Simulation summary

crystal & space group & system & theory & remark & ionization energy [eV] \\
\hline
Bi$_2$GaIn(110) surface & I$\bar{4}$2d & 9.2 Å slab & r2SCAN meta-GGA & - & 4.3 \\
NiO$_3$Pt(11$\bar{2}$0) surface & R$\bar{3}$ & 10.3 Å slab & r2SCAN+rVV10 & not the ground state & 6.5 \\
As$_4$GaIn$_4$N(100) surface & I$\bar{4}$ & 18.2 Å slab & DFT (PBEsol) & - & 4.9 \\
CdN$_2$Si(110) surface & I$\bar{4}$2d & 6.7 Å slab & HSE06 hybrid DFT & - & 6.1 \\
RbAlO$_2$ (rubidium aluminate) & I$\bar{4}$2d & (110) surface plane, 4.0 Å slab & DFT (PBEsol) & - & 4.5 \\
KIrS2 & R-3m & (11-20) surface, 9.3 Å film & DFT (PBEsol) & - & 3.5 \\
InS$_4$Sb & P2/m & isolated sheet, thickness of 2 layers & r2SCAN+rVV10 & - & 6.6 \\
CsPdTe(010) surface & C2/m & 9.1 Å slab & r2SCAN meta-GGA & - & 4.3 \\
ThTlTe2Br & P21/m & (100) surface, 9.1 Å film & r2SCAN meta-GGA & - & 6.1 \\
In$_2$SeTe & Cm & isolated sheet, thickness of 4 layers & MGGAC & doubtful & 5.6 \\
PtTe(101) surface & P4$_2$/mmc & 10.2 Å slab & HISS+SOC & - & 5.5 \\
SrPtTeO6 & P312 & (11-20) surface, 7.9 Å film & DFT (PBEsol) & - & 5.8 \\
AlAsInP(010) surface & Cm & 6.1 Å slab & DFT (PBEsol) & - & 5.3 \\
CuInS$_3$Sr(001) surface & P2$_1$/m & 8.1 Å slab & r2SCAN meta-GGA & - & 4.9 \\
Bi$_2$GeSe$_5$Sn(010) surface & Cm & 11.6 Å slab & rSCAN & - & 4.9 \\
WMoSSe3 & - & sheet & r2SCAN meta-GGA & doubtful & 5.7 \\